Ca1 Mg17 Y1 (R3m) was studied in r2SCAN, where its resistivity times mean free path along worst axis equals 23.9 ×10⁻¹⁶ Ω m².

B1 Cu1 In1 Ir2 (P4/mmm) was studied in r2SCAN, where its quadrupole coupling size (In) equals 145 MHz, its highest NQR line (In) equals 24.2 MHz, its field gradient Vzz (B) equals 1.29 ×10²¹ V/m², its field gradient's asymmetry (B) equals 0.00, its quadrupole coupling size (B) equals 1.27 MHz and its highest NQR line (B) equals 0.634 MHz.

Within r2SCAN, Nb2PdAu (P4/mmm) is found to have a calculated band gap with spin-orbit coupling of 0.00 eV.

PbCo2(HPO4)(PO4)(OH)·H2O (P21/m) was studied in r2SCAN+U, where its mean Bader charge (Pb) equals 1.54 e, its mean Bader charge (Co) equals 1.47 e, its mean Bader charge (H) equals 0.63 e, its mean Bader charge (P) equals 3.86 e and its mean Bader charge (O) equals -1.47 e.

Ca2 Cu1 Ni1 (R3m) was studied in r2SCAN+rVV10, where its electrons per atom (filled shells, Ni 3d) equals 9.1, its band centre from the Fermi level (filled shells, Ni 3d) equals -1.48 eV, its electrons per atom (filled shells, Cu 3d) equals 9.8 and its band centre from the Fermi level (filled shells, Cu 3d) equals -3.29 eV.

La4 Ru2 Zn1 (R-3m) was studied in r2SCAN, where its electrons per atom (filled shells, La 5d) equals 2.2, its band centre from the Fermi level (filled shells, La 5d) equals -1.76 eV, its electrons per atom (filled shells, La 4f) equals 0.2, its band centre from the Fermi level (filled shells, La 4f) equals -1.63 eV, its electrons per atom (filled shells, Ru 4d) equals 7.5 and its band centre from the Fermi level (filled shells, Ru 4d) equals -1.90 eV.

Within r2SCAN, La2 Ni3 Zn5 (P-4m2) is found to have a states at the Fermi level per eV per atom of its element (La 5d) of 0.65, a states at the Fermi level per eV per atom of its element (La 4f) of 0.093, a states at the Fermi level per eV per atom of its element (Ni 3d) of 0.53 and a states at the Fermi level per eV per atom of its element (Zn 3d) of 0.008.

Ba1 Mg7 Zn5 (Imm2) was studied in r2SCAN, where its volume equals 20 Å³/atom.

Ag1 Cu9 (Cmmm) was studied in r2SCAN, where its mean Bader basin volume (Cu) equals 11.7 Å³ and its mean Bader basin volume (Ag) equals 15.4 Å³.

Co1 Ga1 La4 (C2/c) was studied in r2SCAN, where its calculated band gap equals 0.0 eV.

La3Ni2O7 (Cmcm) was studied in r2SCAN, where its mean spins with what they induce (Ni) equals 1.5 μB.

Within r2SCAN, Ag2 S4 Sn1 Sr1 (I222) is found to have an elastic constant (C44) of 14.4 GPa, an elastic constant (C55) of 16.4 GPa and an elastic constant (C66) of 15.2 GPa.

Within r2SCAN, In2 Rh3 Zr1 (P4/mmm) is found to have a volume of 17 Å³/atom.

Within r2SCAN, Pd2 Se1 Te2 (P21/m) is found to have a states at the Fermi level of 0.47 per eV per atom.

Within r2SCAN, TiV4Ru5 (P4/mmm) is found to have a net moment of 0.3 μB/atom.

As measured, Ga0.75Al0.25N (alloy) has an optical gap of 4.2 eV (film, nanostructure, 10 K, approximate absorption edge, waveguide layer in GaN quantum dot heterostructure, photoluminescence excitation). ordered Ga0.75Al0.25N (P-43m) was studied in GW (G₀W₀@r2SCAN), where its calculated band gap equals 4.0 eV.

Within r2SCAN, Ag5In2F12 (C2/m) is found to have a mean Bader charge (Ag) of 0.88 e, a mean Bader charge (In) of 2.21 e and a mean Bader charge (F) of -0.74 e.

Al1 Cu1 F6 Na1 (C2/c) was studied in r2SCAN+U, where its net moment equals 0.1 μB/atom.

O6 Os1 Rb1 Sb1 (Imma) was studied in HSE06, where its sizes of the largest moments within atomic spheres (Os) equals 0.83 μB.

Cu3 Ir1 Sc4 (R-3m) was studied in r2SCAN, where its plasma frequency equals 4.39 eV, its rms Fermi velocity equals 4.18 ×10⁵ m/s, its resistivity times mean free path equals 11.3 ×10⁻¹⁶ Ω m², its lowest plasma frequency equals 4.31 eV, its highest plasma frequency equals 4.43 eV and its resistivity times mean free path along best axis equals 11.1 ×10⁻¹⁶ Ω m².

Ga3 Sn1 Y2 (Pmm2) was studied in r2SCAN, where its field gradient Vzz (Sn) equals -6.59 ×10²¹ V/m² and its field gradient's asymmetry (Sn) equals 0.20.

Within r2SCAN, Ag1 Ca2 F8 Zn1 (P-1) is found to have an elastic constant (C45) of -5.4 GPa, an elastic constant (C46) of 2.1 GPa and an elastic constant (C56) of -3.1 GPa.

Mg2 Rh1 (Cmcm) was studied in r2SCAN, where its permittivity at 633 nm (ε1) equals -8.0 and its permittivity at 633 nm (ε2) equals 17.

Within r2SCAN+rVV10, Br8 Ca3 Cu2 (C2/m) is found to have a hole density of states mass of 20 m_e, an effective density of valence states at 300 K of 2.2e+21 per cm³ and a distance to the next valence band of 0.00 eV.